## cubic silicon (Fd-3m, cubic), Mn_Si at the perfect screw dislocation, Burgers vector 1/2⟨110⟩, line along ⟨110⟩, core structure: glide set, reconstructed with a double period, one defect per 15.4 Å of line
r²SCAN results
nearest-neighbor distance of Mn at the dislocation core, charge state 0: 2.42 Å
q_Löwdin(Mn) at the dislocation core, defect charge q = 0: 0.85 e
Hirshfeld μ(Mn), core site, charge state 0: 3.54 μB
distance r from the core center, most stable site, charge state 0: 2.6 Å
excess Voronoi volume of its most stable site in the clean dislocation core, for charge state 0: 4.8 %